Al at the Ta-terminated Cu(111)/B1-TaN(111) coincidence interface, substitutional on Cu (3.1 Å from the interface plane, one solute per 0.72 nm²), 13:9 commensurate cells, misorientation 13.9°, TaN strains -2.3% and -2.3% / r2SCAN (remark: not checked against measurements; an idealized interface, with no sites tried inside the TaN; the partner has distorted) / segregation energy from a substitutional site in bulk Cu (negative if bound): -0.13 eV
Au at the coincidence interface of Cu(111) with N-terminated TiN(111), substituting on the most compressed Cu site, one solute atom per 0.66 nm², matched at 4:3 surface cells, rotated by 30°, TiN strained by -2.4% and -2.4% / r2SCAN (remark: not checked against measurements; an idealized interface, with no sites tried inside the TiN) / segregation energy from a substitutional site in bulk Cu (negative if bound): 0.60 eV
Al-doped Σ13 (431)[-111] symmetric tilt grain boundary in fcc Cu, 0.98 nm² per solute atom / PBEsol (remark: the same calculation in r2SCAN missed its lab check) / segregation energy from a substitutional site in bulk Cu (negative if bound) (most stable site): -0.24 eV